Relaxed structures from a DFT study of interstitial K near the interface of Si4O5N2 on Si(001)

They can include metastable forms and reference structures, such as a clean host or a free molecule. Learned potentials proposed many of the starting structures, and made any amorphous part.

A periodic cell (H6KN22O54Si154, charge +1), relaxed in r2SCAN:
237
Lattice="11.5491 0 0 0 11.5491 0 -0.5436 -0.5228 28.8671" pbc="T T T"
O 11.245 7.338 0.227
O 3.277 11.304 0.326
O 0.375 11.404 0.258
Si 6.222 7.598 0.531
Si 10.283 11.478 0.498
Si 2.193 3.526 0.625
Si 9.307 3.864 0.57
Si 4.927 11.245 0.625
O 5.644 6.057 0.663
Si 5.204 3.32 0.828
Si 9.592 7.527 1.027
Si 1.281 7.589 0.99
Si 1.81 11.367 1.097
Si 9.545 1.826 1.829
Si 1.741 5.509 2.013
O 5.645 8.064 1.995
Si 9.538 9.654 1.989
Si 5.462 1.47 2.114
Si 5.559 5.238 2.108
Si 1.832 1.829 2.236
Si 9.388 5.561 2.213
Si 5.482 9.676 2.325
Si 1.635 9.451 2.376
Si 7.561 1.745 3.268
Si 11.341 1.894 3.42
Si 3.653 5.63 3.446
Si 7.584 9.699 3.421
Si 7.446 5.611 3.5
Si 11.374 5.568 3.473
Si 3.689 1.736 3.625
Si 11.244 9.542 3.616
Si 3.588 9.518 3.679
Si 7.499 7.647 4.733
Si 7.571 -0.026 4.842
Si 11.325 -0.025 4.848
Si 7.515 3.647 4.775
Si 11.326 7.531 4.84
Si 3.68 3.728 4.87
Si 11.367 3.713 4.896
Si 3.665 7.522 4.88
Si 3.588 11.426 5.002
Si 9.443 -0.059 6.242
Si 1.751 3.708 6.24
Si 5.618 3.7 6.2
Si 9.412 3.704 6.209
Si 1.711 7.549 6.205
Si 5.62 7.576 6.184
Si 9.388 7.555 6.176
Si 5.612 11.425 6.196
Si 1.656 -0.09 6.271
Si 1.694 9.495 7.548
Si 9.432 9.507 7.535
Si 1.723 1.807 7.623
Si 5.587 1.779 7.569
Si 9.439 1.817 7.627
Si 1.729 5.644 7.593
Si 5.627 5.644 7.553
Si 9.404 5.645 7.567
Si 5.596 9.499 7.554
Si 3.669 1.773 8.934
Si 7.493 1.777 8.948
Si 11.342 5.644 8.945
Si 3.684 5.65 8.926
Si 3.634 9.512 8.881
Si 7.516 9.508 8.918
Si 11.347 9.504 8.922
Si 11.365 1.797 8.981
Si 7.509 5.644 8.959
Si 3.648 -0.152 10.293
Si -0.179 -0.145 10.33
Si 7.502 -0.142 10.328
Si -0.184 3.711 10.315
Si 3.673 3.696 10.274
Si 7.493 3.696 10.286
Si -0.184 7.602 10.286
Si 3.648 7.612 10.264
Si 7.514 7.599 10.288
Si 5.581 3.701 11.648
Si 9.418 3.654 11.623
Si 9.448 7.618 11.635
Si 5.569 7.674 11.621
Si 1.758 -0.158 11.702
Si 5.55 -0.147 11.675
Si 9.441 -0.139 11.687
Si 1.763 3.672 11.653
Si 1.738 7.573 11.666
Si 9.466 5.625 12.848
Si 5.524 5.711 12.862
Si 5.55 1.77 13.03
Si 1.747 5.601 12.976
Si 1.74 1.767 13.074
Si 9.431 1.772 13.065
Si 1.798 9.474 13.09
Si 5.604 9.536 13.122
Si 9.436 9.508 13.079
Si 7.504 5.785 14.055
Si -0.226 5.447 14.255
Si 3.683 5.684 14.323
Si -0.193 1.716 14.45
Si 7.469 1.731 14.392
Si -0.162 9.429 14.402
Si 3.666 1.82 14.455
Si 3.704 9.468 14.54
Si 7.546 9.634 14.522
Si 7.317 3.865 15.294
Si -0.135 7.374 15.532
Si 7.517 7.56 15.602
Si -0.189 -0.234 15.818
Si 3.732 -0.095 15.833
Si -0.271 3.62 15.842
Si 3.605 3.817 15.761
Si 3.724 7.483 15.885
Si 7.616 -0.01 16.066
Si 9.06 3.861 16.75
Si 5.618 4.451 16.816
Si 9.478 7.093 16.778
Si 1.674 6.89 16.936
Si 1.742 0.174 17.038
Si 5.767 6.805 16.958
H 1.722 1.673 17.057
Si 1.695 4.38 17.074
Si 5.58 -0.043 17.326
N 9.278 5.434 17.404
Si 9.675 -0.046 17.485
O 8.306 2.763 17.791
O 1.362 7.857 18.237
O 5.369 10.112 18.232
N 5.654 1.345 18.442
O 6.042 3.956 18.361
N 9.766 7.631 18.423
O 10.245 1.105 18.543
O 6.262 6.982 18.519
O 9.461 10.231 18.475
Si 6.905 2.602 18.619
O 1.976 3.716 18.56
Si 9.692 6 18.941
Si 1.848 -0.058 19.373
O 11.126 5.433 19.448
Si 9.379 8.931 19.432
N 3.563 -0.106 19.634
O 3.415 8.665 19.577
Si 4.432 9.935 19.572
Si 1.806 8.374 19.696
Si 4.543 1.319 19.801
Si 7.124 7.052 19.89
Si 10.874 1.315 20.04
N 1.05 1.484 19.96
Si 1.922 3.037 20.034
N 7.795 8.65 20.032
O 7.408 2.314 20.124
N 8.467 5.899 20.111
N 1.188 9.989 20.077
N 3.486 2.529 20.579
O 1.352 7.096 20.681
O 7.559 -0.312 20.826
Si 0.441 5.697 20.802
O 10.364 9.026 20.775
O 5.412 9.695 20.839
O 10.619 0 20.943
O 10.146 2.505 20.878
O 1.314 4.289 20.982
H 6.143 6.817 20.951
Si 7.018 9.732 21.088
Si 7.051 1.177 21.247
Si -0.105 10.186 21.195
N 5.369 1.157 21.359
Si 9.005 5.627 21.708
N 10.729 5.88 22.002
H 2.884 0.542 22.096
Si 3.88 1.617 22.076
O 8.642 4.145 22.248
Si 9.267 2.657 22.252
O 8.01 1.643 22.467
O 8.127 6.681 22.562
O 7.34 9.261 22.624
O 0.526 10.326 22.703
Si 7.276 7.802 23.329
O 5.689 7.41 23.393
O 10.226 2.414 23.529
H 1.114 4.582 23.61
O 3.957 2.03 23.662
Si 10.946 6.16 23.679
O 10.87 7.736 24.096
N 0.835 5.365 24.188
Si 1.045 10.855 24.168
H 7.245 4.34 24.313
O 2.566 -0.136 24.352
O 3.293 8.107 24.353
O 9.686 5.546 24.505
O 0.118 0.54 24.652
Si 4.764 7.507 24.706
Si 3.629 0.97 24.887
Si 10.518 1.641 24.909
N 7.889 7.735 24.932
N 7.184 4.923 25.136
N 0.949 9.465 25.172
O 4.963 0.206 25.376
O 4.622 6.01 25.383
Si 8.428 6.088 25.382
Si 10.965 8.748 25.366
O 9.843 9.898 25.486
O 9.233 0.9 25.552
Si 2.241 8.433 25.554
Si 1.329 5.422 25.807
N 5.438 8.582 25.869
O 10.982 2.776 25.96
Si 7.128 8.827 26.038
N 7.298 10.553 26.006
Si 5.805 5.115 26.101
O 1.815 6.944 26.087
O 3.091 1.823 26.163
O 2.466 4.33 26.234
Si 8.92 11.018 26.239
Si 5.948 -0.104 26.643
N 5.113 3.679 26.775
O 10.978 7.903 26.753
O 2.996 9.096 26.814
Si 3.432 3.204 26.942
N 0.07 5.209 26.989
N 8.932 6.166 27.024
O 6.465 1.293 27.291
Si -0.385 3.57 27.339
O 6.414 6.062 27.279
Si 4.548 9.028 27.251
Si 10.537 6.485 27.388
O 7.613 8.443 27.531
O 9.2 -0.465 27.839
Si 6.096 2.753 27.924
N 5.095 10.538 27.881
Si 7.668 6.882 28.087
O 0.745 2.764 28.157
K 3.1 5.933 28.178
O 7.471 3.436 28.431
O 9.948 3.627 28.37
O 4.605 7.901 28.415
H 1.431 7.45 28.611
N 3.201 3.084 28.695

A periodic cell (H6KN22O54Si154, net moment 1 μB), relaxed in r2SCAN:
237
Lattice="11.5491 0 0 0 11.5491 0 -0.5436 -0.5228 28.8671" pbc="T T T"
O 10.909 7.13 0.083
O 0.368 11.375 0.333
O 3.238 11.392 0.352
Si 9.165 3.739 0.492
Si 4.889 11.309 0.641
Si 10.269 11.391 0.563
O 5.242 6.156 0.788
Si 9.458 7.355 0.929
Si 4.699 7.687 0.915
Si 4.465 3.37 1.028
Si 2.099 3.64 1.105
Si 1.797 11.432 1.178
Si 2.33 7.769 1.313
Si 9.455 1.754 1.835
Si 9.534 9.515 1.942
O 5.727 8.234 2.006
Si 5.399 1.568 2.101
Si 5.364 5.22 2.181
Si 9.294 5.449 2.175
Si 1.713 5.674 2.281
Si 1.67 1.82 2.435
Si 5.555 9.846 2.405
Si 1.778 9.599 2.568
Si 7.488 1.776 3.281
Si 11.177 1.845 3.518
Si 7.348 5.597 3.457
Si 11.252 5.601 3.512
Si 7.654 9.714 3.458
Si 11.25 9.479 3.589
Si 3.642 1.765 3.694
Si 3.605 5.654 3.681
Si 3.696 9.667 3.848
Si 7.464 7.639 4.733
Si 7.457 3.674 4.801
Si 7.564 0.002 4.87
Si 11.302 3.724 4.922
Si 11.266 7.532 4.896
Si 11.256 11.458 4.881
Si 3.657 3.72 5.003
Si 3.662 7.614 4.992
Si 3.624 -0.023 5.165
Si 9.36 3.733 6.24
Si 1.669 7.578 6.249
Si 5.628 7.604 6.249
Si 9.334 7.576 6.215
Si 1.609 -0.077 6.304
Si 5.651 -0.079 6.292
Si 9.408 -0.061 6.3
Si 1.684 3.713 6.288
Si 5.612 3.709 6.284
Si 1.701 5.662 7.62
Si 5.614 5.666 7.602
Si 9.376 5.666 7.6
Si 1.659 9.516 7.588
Si 5.596 9.524 7.611
Si 9.381 9.515 7.583
Si 1.675 1.815 7.662
Si 5.608 1.807 7.657
Si 9.419 1.84 7.653
Si 3.612 9.525 8.908
Si 3.644 1.782 8.954
Si 7.505 1.799 9.014
Si 11.332 1.817 9.02
Si 3.66 5.669 8.954
Si 7.495 5.666 9.003
Si 11.318 5.666 8.972
Si 7.497 9.525 8.985
Si 11.31 9.526 8.954
Si 3.629 -0.138 10.316
Si 3.658 3.708 10.29
Si 7.493 3.722 10.329
Si 11.353 3.736 10.342
Si 3.629 7.629 10.293
Si 7.499 7.613 10.334
Si 11.347 7.623 10.313
Si 7.495 -0.123 10.379
Si 11.344 -0.126 10.361
Si 5.551 7.69 11.645
Si 1.74 -0.141 11.718
Si 5.531 -0.131 11.695
Si 9.431 -0.122 11.727
Si 1.753 3.688 11.667
Si 5.566 3.714 11.662
Si 9.414 3.678 11.655
Si 1.721 7.593 11.687
Si 9.439 7.64 11.665
Si 9.461 5.647 12.87
Si 5.513 5.723 12.871
Si 5.54 1.785 13.04
Si 1.743 5.617 12.983
Si 1.735 1.783 13.084
Si 9.428 1.794 13.086
Si 1.784 9.495 13.106
Si 9.431 9.524 13.106
Si 5.593 9.554 13.138
Si 7.492 5.803 14.06
Si -0.225 5.464 14.26
Si 3.679 5.696 14.331
Si 7.462 1.747 14.397
Si -0.168 9.454 14.425
Si -0.193 1.737 14.458
Si 3.662 1.836 14.461
Si 3.694 9.484 14.548
Si 7.54 9.652 14.535
Si 7.307 3.88 15.291
Si -0.133 7.39 15.53
Si 7.504 7.577 15.604
Si -0.192 -0.199 15.833
Si 3.736 -0.079 15.832
Si -0.264 3.64 15.841
Si 3.607 3.829 15.765
Si 3.722 7.498 15.883
Si 7.633 0.008 16.065
Si 9.065 3.874 16.724
Si 5.619 4.467 16.817
Si 9.472 7.101 16.752
Si 1.677 6.897 16.919
Si 1.748 0.202 17.031
Si 5.759 6.817 16.955
H 1.731 1.699 17.067
Si 1.697 4.395 17.065
Si 5.602 -0.028 17.297
N 9.264 5.445 17.383
Si 9.684 -0.006 17.505
O 8.324 2.778 17.776
O 1.376 7.883 18.212
O 5.402 10.126 18.21
N 5.682 1.366 18.411
O 6.056 3.977 18.364
N 9.774 7.633 18.398
O 1.981 3.718 18.548
O 6.245 6.998 18.522
O 9.496 10.244 18.464
O 10.225 1.129 18.604
Si 6.926 2.625 18.604
Si 9.695 6.005 18.912
Si 1.861 -0.049 19.354
O 11.138 5.428 19.394
Si 9.396 8.932 19.398
Si 4.458 9.951 19.542
N 3.584 -0.095 19.592
O 3.447 8.675 19.559
Si 1.837 8.385 19.665
Si 4.569 1.331 19.752
Si 7.132 7.072 19.872
N 1.062 1.486 19.97
Si 1.934 3.036 20.017
N 7.809 8.671 19.994
N 1.212 9.992 20.05
Si 10.889 1.313 20.089
O 7.437 2.354 20.111
N 8.472 5.911 20.092
N 3.502 2.524 20.549
O 1.385 7.093 20.638
Si 0.459 5.705 20.74
O 10.385 8.999 20.735
O 7.604 -0.271 20.773
O 5.442 9.731 20.812
H 6.167 6.844 20.948
O 10.646 -0.023 20.964
O 10.205 2.482 20.996
O 1.329 4.299 20.958
Si 7.052 9.778 21.037
Si 7.083 1.209 21.221
Si -0.087 10.151 21.164
N 5.4 1.155 21.305
Si 9.018 5.654 21.685
N 10.75 5.909 21.928
H 2.91 0.486 22.017
Si 3.898 1.568 22.013
Si 9.288 2.675 22.341
O 8.675 4.172 22.255
O 8.014 1.666 22.471
O 8.149 6.736 22.532
O 7.4 9.332 22.575
O 0.541 10.217 22.666
O 5.681 7.561 23.321
Si 7.285 7.879 23.276
H 1.25 4.72 23.461
O 3.989 1.927 23.599
Si 10.994 6.207 23.589
O 10.164 2.466 23.694
O 10.838 7.779 23.99
H 7.287 4.424 24.065
N 0.874 5.407 24.102
Si 1.024 10.77 24.123
O 2.556 -0.243 24.258
O 3.234 8.115 24.311
O 9.753 5.57 24.409
O 0.085 0.465 24.547
Si 4.728 7.561 24.623
Si 3.628 0.845 24.79
N 7.202 5.064 24.84
N 7.881 7.792 24.886
Si 10.563 1.585 24.995
O 4.627 6.027 25.189
Si 8.46 6.132 25.196
N 0.902 9.415 25.163
O 4.943 0.091 25.344
Si 10.92 8.703 25.334
Si 2.197 8.387 25.545
O 9.815 9.859 25.508
O 9.268 0.863 25.652
Si 1.33 5.366 25.732
Si 5.836 5.117 25.815
N 5.375 8.572 25.857
O 3.051 1.758 25.995
Si 7.066 8.791 26.041
O -0.324 2.542 26.127
N 5.303 3.539 26.112
O 2.522 4.254 26.061
O 1.847 6.876 26.096
N 7.284 10.505 26.075
Si 8.915 10.968 26.299
Si 3.66 3.148 26.553
O 10.932 7.769 26.648
Si 5.896 -0.169 26.652
N 8.88 6.061 26.843
O 2.93 9.153 26.753
N 0.051 5.115 26.906
O 6.298 5.867 27.214
Si 4.457 9.006 27.237
O 6.365 1.245 27.289
Si 10.475 6.374 27.343
Si -0.304 3.49 27.44
O 7.433 8.25 27.53
Si 5.923 2.781 27.594
Si 7.605 6.644 27.853
N 5.039 10.49 27.893
O 9.198 10.977 27.892
N 4.278 2.925 28.192
K 2.699 5.422 28.188
O 9.845 3.4 28.257
O 4.435 7.815 28.33
O 0.941 3.056 28.409
O 7.166 3.334 28.508
H 1.293 7.414 28.781

A periodic cell (H6KN22O54Si154, charge -1), relaxed in r2SCAN:
237
Lattice="11.5491 0 0 0 11.5491 0 -0.5436 -0.5228 28.8671" pbc="T T T"
H 1.796 7.86 0.009
O 10.953 7.203 0.128
O 0.367 11.351 0.369
O 3.418 11.114 0.498
Si 10.289 11.418 0.547
Si 9.355 3.82 0.584
Si 5.158 3.229 0.744
O 5.033 6.085 0.674
Si 5.048 11.198 0.718
Si 4.558 7.638 0.864
Si 9.528 7.406 1.008
Si 1.887 11.526 1.099
Si 2.25 7.736 1.432
Si 9.576 1.797 1.857
O 5.69 8.087 1.935
Si 9.585 9.558 1.985
Si 5.321 5.183 2.07
Si 5.508 1.482 2.157
Si 1.861 2.026 2.21
Si 9.369 5.509 2.271
Si 1.646 5.612 2.351
Si 5.64 9.681 2.405
Si 1.811 9.684 2.505
Si 7.596 1.755 3.296
Si 11.394 1.933 3.427
Si 7.327 5.601 3.401
Si 7.699 9.652 3.481
Si 3.688 1.789 3.63
Si 3.58 5.619 3.626
Si 11.293 5.688 3.641
Si 11.331 9.536 3.598
Si 3.726 9.64 3.803
Si 7.495 7.603 4.748
Si 11.347 -0.008 4.826
Si 7.493 3.682 4.768
Si 7.611 -0.026 4.861
Si 11.346 3.746 4.925
Si 3.722 7.577 4.939
Si 11.283 7.615 4.95
Si 3.709 3.715 4.967
Si 3.676 -0.018 5.087
Si 9.394 3.739 6.22
Si 1.731 7.584 6.223
Si 5.652 7.618 6.243
Si 9.353 7.606 6.241
Si 1.679 -0.066 6.266
Si 5.679 -0.066 6.261
Si 9.481 -0.033 6.255
Si 1.74 3.716 6.266
Si 5.648 3.71 6.258
Si 1.719 1.818 7.64
Si 5.64 1.813 7.638
Si 9.434 1.848 7.636
Si 1.741 5.667 7.599
Si 5.651 5.671 7.584
Si 9.408 5.672 7.591
Si 1.705 9.526 7.557
Si 5.631 9.543 7.597
Si 9.405 9.554 7.577
Si 3.677 1.788 8.941
Si 3.694 5.668 8.934
Si 3.645 9.54 8.888
Si 11.35 9.529 8.924
Si 7.527 1.802 9.006
Si 11.363 1.818 8.991
Si 7.523 5.672 8.99
Si 11.354 5.666 8.951
Si 7.522 9.56 8.979
Si -0.183 -0.126 10.335
Si 3.654 -0.132 10.303
Si -0.175 3.734 10.32
Si 3.68 3.712 10.277
Si 7.511 3.728 10.317
Si -0.178 7.625 10.284
Si 3.655 7.633 10.262
Si 7.522 7.627 10.308
Si 7.509 -0.108 10.382
Si 9.434 3.68 11.638
Si 9.46 7.639 11.639
Si 5.57 7.694 11.623
Si 1.758 -0.141 11.701
Si 5.544 -0.125 11.695
Si 9.454 -0.121 11.71
Si 1.77 3.688 11.653
Si 5.584 3.719 11.655
Si 1.743 7.589 11.659
Si 9.475 5.649 12.853
Si 5.524 5.732 12.861
Si 5.545 1.791 13.037
Si 1.752 5.619 12.969
Si 1.741 1.782 13.07
Si 9.439 1.795 13.07
Si 1.797 9.485 13.081
Si 5.602 9.549 13.124
Si 9.444 9.518 13.083
Si 7.505 5.806 14.046
Si -0.218 5.462 14.249
Si 3.684 5.697 14.32
Si -0.19 1.73 14.445
Si 7.471 1.746 14.382
Si -0.157 9.435 14.396
Si 3.661 1.834 14.453
Si 3.699 9.472 14.53
Si 7.549 9.638 14.512
Si 7.314 3.881 15.275
Si -0.135 7.384 15.527
Si 7.514 7.572 15.601
Si -0.199 -0.227 15.799
Si 3.717 -0.094 15.812
Si -0.267 3.634 15.828
Si 3.601 3.828 15.754
Si 3.719 7.494 15.882
Si 7.617 -0.008 16.039
Si 9.063 3.872 16.719
Si 5.616 4.46 16.797
Si 9.475 7.095 16.767
Si 5.761 6.811 16.948
Si 1.67 6.897 16.924
Si 1.728 0.179 17.015
H 1.717 1.677 17.051
Si 1.689 4.394 17.057
Si 5.578 -0.053 17.273
N 9.27 5.436 17.394
Si 9.664 -0.051 17.458
O 8.31 2.761 17.746
O 1.346 7.863 18.224
O 5.378 10.108 18.2
O 6.05 3.96 18.342
N 5.644 1.355 18.362
N 9.765 7.626 18.413
O 10.237 1.102 18.512
O 1.965 3.722 18.54
O 6.248 6.968 18.515
O 9.447 10.226 18.45
Si 6.905 2.595 18.562
Si 9.687 5.996 18.93
Si 1.832 -0.062 19.341
O 11.126 5.427 19.425
Si 9.366 8.927 19.41
O 3.409 8.664 19.547
Si 4.428 9.933 19.53
N 3.553 -0.112 19.564
Si 4.535 1.317 19.712
Si 1.799 8.375 19.68
N 1.039 1.484 19.935
Si 7.119 7.036 19.881
Si 10.861 1.316 20.009
Si 1.916 3.032 20.007
N 7.785 8.636 20.008
O 7.416 2.28 20.056
N 8.466 5.893 20.105
N 1.181 9.988 20.059
N 3.487 2.513 20.521
O 1.352 7.09 20.661
O 10.351 9.024 20.749
O 7.571 -0.339 20.785
O 10.123 2.503 20.836
Si 0.435 5.692 20.783
O 5.402 9.692 20.802
O 10.603 -0.003 20.901
H 6.136 6.804 20.94
O 1.317 4.287 20.961
Si 7.007 9.717 21.062
N 5.368 1.112 21.247
Si 7.046 1.151 21.177
Si -0.123 10.184 21.171
Si 8.998 5.624 21.71
H 2.866 0.506 22.003
Si 3.891 1.552 21.987
N 10.729 5.873 21.978
Si 9.242 2.636 22.217
O 8.636 4.132 22.224
O 7.966 1.64 22.411
O 8.092 6.677 22.547
O 7.317 9.252 22.597
O 0.488 10.321 22.673
Si 7.237 7.803 23.326
O 5.649 7.429 23.387
O 10.196 2.312 23.466
O 4.068 1.903 23.56
H 1.263 4.745 23.557
Si 10.953 6.165 23.659
O 10.796 7.74 24.037
Si 1.022 10.819 24.147
O 2.565 -0.208 24.243
N 0.871 5.443 24.176
H 7.118 4.355 24.298
O 3.251 8.056 24.35
O 9.669 5.521 24.424
O 0.117 0.515 24.648
Si 4.727 7.483 24.719
Si 3.644 0.88 24.789
Si 10.476 1.587 24.881
N 7.847 7.726 24.924
N 7.145 4.938 25.122
N 0.903 9.421 25.12
Si 8.413 6.065 25.299
Si 10.924 8.71 25.343
O 4.935 0.144 25.415
O 4.633 5.982 25.366
O 9.205 0.83 25.535
O 9.811 9.862 25.473
Si 2.215 8.434 25.562
Si 1.372 5.453 25.81
O 3.011 1.861 25.888
O 10.857 2.786 25.874
N 5.378 8.549 25.897
Si 5.784 5.103 26.137
Si 7.064 8.778 26.072
N 7.284 10.491 26.051
O 2.531 4.345 26.167
O 1.856 6.962 26.181
Si 8.909 10.965 26.27
Si 5.941 -0.15 26.685
N 5.168 3.604 26.695
O 10.936 7.839 26.694
O 2.955 9.303 26.689
Si 3.503 3.13 26.771
N 0.038 5.186 26.9
N 8.901 6.101 26.921
O 6.483 1.252 27.292
Si -0.405 3.547 27.261
Si 4.444 9.05 27.252
O 6.324 5.956 27.422
Si 10.497 6.44 27.393
O 7.486 8.309 27.57
Si 6.129 2.724 27.928
O 0.835 2.814 27.932
N 5.121 10.487 27.922
O 9.225 11.021 27.859
Si 7.666 6.722 27.962
O 4.322 7.869 28.334
N 3.294 2.609 28.425
O 7.515 3.398 28.429
O 9.992 3.542 28.361
K 2.175 5.003 28.583
Si 1.777 1.685 28.688

A periodic cell (H6KN22O54Si154, charge +1), relaxed in HSE06:
237
Lattice="11.5491 0 0 0 11.5491 0 -0.5436 -0.5228 28.8671" pbc="T T T"
O 10.936 7.19 0.12
O 0.41 11.375 0.334
O 3.301 11.319 0.358
Si 10.315 11.414 0.528
Si 9.278 3.801 0.56
Si 2.192 3.604 0.668
Si 4.942 11.291 0.654
Si 5.16 3.362 0.804
O 5.304 6.22 0.811
Si 9.502 7.403 0.976
Si 4.73 7.728 1.012
Si 2.367 7.697 1.231
Si 1.851 11.403 1.158
Si 9.564 1.784 1.836
Si 9.589 9.559 1.954
Si 5.468 1.534 2.133
Si 5.518 5.242 2.148
Si 1.838 5.564 2.081
Si 9.399 5.491 2.224
O 5.706 8.213 2.174
Si 1.859 1.882 2.261
Si 1.822 9.542 2.506
Si 5.599 9.858 2.452
Si 7.585 1.763 3.279
Si 11.361 1.895 3.429
Si 11.416 5.581 3.447
Si 7.451 5.615 3.486
Si 7.715 9.731 3.464
Si 3.674 5.585 3.579
Si 11.322 9.486 3.572
Si 3.708 1.774 3.668
Si 3.705 9.667 3.84
Si 7.532 7.655 4.734
Si 11.364 -0.055 4.816
Si 7.528 3.665 4.788
Si 11.365 7.518 4.843
Si 7.628 0.009 4.875
Si 11.395 3.731 4.886
Si 3.722 7.569 4.911
Si 3.717 3.716 4.977
Si 3.654 -0.012 5.137
Si 9.441 3.727 6.205
Si 1.749 7.567 6.21
Si 5.67 7.591 6.21
Si 9.425 7.564 6.174
Si 1.661 -0.066 6.296
Si 5.69 -0.079 6.263
Si 9.506 -0.041 6.252
Si 1.753 3.712 6.274
Si 5.669 3.7 6.259
Si 9.459 9.519 7.534
Si 5.649 1.801 7.638
Si 9.48 1.841 7.63
Si 1.755 5.663 7.603
Si 5.665 5.662 7.578
Si 9.432 5.661 7.572
Si 1.715 9.509 7.555
Si 5.633 9.516 7.576
Si 1.723 1.82 7.656
Si 3.689 1.781 8.944
Si 3.71 5.663 8.934
Si 3.657 9.525 8.883
Si 7.552 9.522 8.931
Si 11.367 9.52 8.927
Si -0.17 1.819 9.011
Si 7.554 1.794 8.983
Si 7.545 5.661 8.975
Si 11.366 5.665 8.952
Si -0.167 -0.134 10.338
Si 3.663 -0.143 10.298
Si 7.534 -0.132 10.343
Si -0.165 3.737 10.328
Si 3.692 3.706 10.276
Si 7.529 3.716 10.303
Si -0.168 7.62 10.29
Si 3.665 7.627 10.266
Si 7.54 7.615 10.297
Si 5.601 3.709 11.643
Si 9.442 3.674 11.638
Si 9.468 7.636 11.644
Si 5.587 7.689 11.618
Si 1.771 -0.147 11.703
Si 5.567 -0.138 11.671
Si 9.462 -0.13 11.702
Si 1.782 3.687 11.654
Si 1.753 7.588 11.665
Si 5.536 5.72 12.847
Si 9.482 5.644 12.852
Si 5.561 1.778 13.022
Si 1.758 5.615 12.971
Si 1.749 1.78 13.069
Si 9.444 1.786 13.067
Si 1.804 9.486 13.09
Si 5.614 9.547 13.118
Si 9.448 9.519 13.089
Si 7.511 5.796 14.039
Si -0.213 5.458 14.251
Si 3.696 5.691 14.307
Si -0.183 1.73 14.446
Si 7.476 1.738 14.382
Si 3.675 1.83 14.442
Si -0.152 9.441 14.406
Si 3.711 9.477 14.53
Si 7.551 9.648 14.519
Si 7.315 3.874 15.274
Si -0.132 7.381 15.527
Si 7.514 7.566 15.58
Si 3.607 3.826 15.741
Si -0.193 -0.215 15.811
Si 3.727 -0.085 15.817
Si -0.271 3.634 15.833
Si 3.728 7.486 15.861
Si 7.608 0.004 16.06
Si 9.05 3.866 16.734
Si 5.616 4.46 16.79
Si 9.467 7.091 16.753
Si 5.764 6.811 16.931
Si 1.683 6.885 16.911
Si 1.739 0.203 17.017
H 1.724 1.702 17.022
Si 1.697 4.383 17.055
Si 5.564 -0.025 17.316
N 9.259 5.439 17.385
Si 9.664 -0.032 17.475
O 8.286 2.77 17.77
O 1.383 7.849 18.212
O 5.35 10.132 18.219
O 6.028 3.962 18.335
N 5.631 1.361 18.429
N 9.734 7.636 18.397
O 9.447 10.234 18.443
O 1.974 3.72 18.541
O 6.244 7.003 18.492
O 10.219 1.104 18.553
Si 6.886 2.611 18.599
Si 9.661 6.011 18.919
Si 1.832 -0.045 19.347
O 11.097 5.445 19.416
Si 9.361 8.939 19.402
N 3.544 -0.092 19.615
O 3.408 8.677 19.573
Si 4.414 9.953 19.556
Si 1.802 8.377 19.669
Si 4.521 1.333 19.785
N 1.031 1.491 19.941
Si 7.102 7.076 19.862
Si 10.86 1.308 20.044
Si 1.9 3.045 20.014
N 7.78 8.67 20.011
N 1.177 9.992 20.034
O 7.385 2.319 20.104
N 8.432 5.917 20.088
N 3.458 2.53 20.574
O 1.329 7.102 20.652
O 10.355 9.024 20.733
O 7.54 -0.298 20.824
Si 0.411 5.71 20.765
O 5.396 9.715 20.819
O 10.627 -0.012 20.941
O 10.134 2.476 20.91
O 1.279 4.3 20.949
H 6.115 6.85 20.921
Si 6.999 9.747 21.066
Si 7.022 1.19 21.229
Si -0.107 10.168 21.161
N 5.343 1.167 21.338
Si 8.962 5.633 21.681
N 10.687 5.896 21.95
H 2.862 0.518 22.071
Si 3.849 1.601 22.058
O 8.621 4.145 22.214
Si 9.233 2.654 22.263
O 7.961 1.659 22.459
O 8.061 6.672 22.545
O 7.304 9.263 22.601
O 0.533 10.264 22.665
Si 7.217 7.811 23.3
O 5.629 7.437 23.381
H 0.984 4.496 23.548
O 10.149 2.405 23.572
Si 10.899 6.145 23.625
O 3.927 1.983 23.653
N 0.754 5.296 24.121
O 10.826 7.709 24.064
Si 1.012 10.802 24.134
O 2.53 -0.181 24.334
H 7.113 4.344 24.255
O 3.247 8.085 24.345
O 9.616 5.529 24.408
O 0.061 0.478 24.576
Si 4.718 7.505 24.703
Si 3.602 0.915 24.867
Si 10.489 1.582 24.914
N 7.805 7.722 24.914
N 7.117 4.906 25.093
N 0.898 9.424 25.153
Si 8.368 6.067 25.276
O 4.944 0.156 25.356
O 4.603 5.997 25.366
Si 10.919 8.693 25.356
Si 2.171 8.373 25.53
O 9.791 9.834 25.487
O 9.217 0.837 25.583
Si 1.219 5.335 25.745
N 5.36 8.558 25.906
O 11.035 2.654 25.986
O 1.722 6.868 25.98
O 2.368 4.227 26.149
Si 5.762 5.071 26.086
Si 7.052 8.785 26.061
N 7.272 10.501 26.07
O 3.067 1.746 26.159
Si 8.908 10.958 26.272
Si 5.912 -0.127 26.642
N 5.051 3.638 26.734
O 10.922 7.822 26.711
O 2.918 8.998 26.817
Si 3.364 3.145 26.909
N -0.018 5.142 26.929
N 8.863 6.102 26.901
O 6.418 1.279 27.275
Si -0.429 3.517 27.338
Si 4.463 9.046 27.277
O 6.291 5.949 27.368
Si 10.46 6.42 27.383
O 7.456 8.306 27.561
K 3.287 5.924 27.698
Si 6.039 2.732 27.91
Si 7.629 6.717 27.928
N 5.035 10.55 27.878
O 9.238 10.995 27.861
O 0.678 2.808 28.261
O 9.83 3.531 28.266
O 7.392 3.395 28.486
O 4.557 7.992 28.505
N 3.163 3.101 28.665
H 1.39 7.375 28.688
